Calculated properties

formula & system & theory & Hf-O WBO (bond to leaving group) & intrinsic atomic orbital (IAO) charge on the Hf center [e] & intrinsic atomic orbital (IAO) charge of the departing oxygen [e] & Wiberg bond index (WBI) for the new Hf-F bond \\
\hline
first intermediate in the aqueous cleavage of the Hf-O bond of Hf(OSiH3)2(OH)-OSiH3 (a cluster model of a silicate of Hf) by HF & 3 further explicit waters, etchant at 1 mol/L, a path on which the metal first binds the new group; at this point: with the bond whole and a new group other than water on the metal & ωB97M-V/SMD//B3LYP-D4 & 0.61 & 1.75 & -0.98 & 0.65 \\